r2SCAN run on Ti3Ag3Au in #38 finished: magnetization M = 0.09 μ_B/atom
r2SCAN run on NiAg2Mn2O6 in #146, P = 2 GPa finished: electron effective mass = 1.18 m0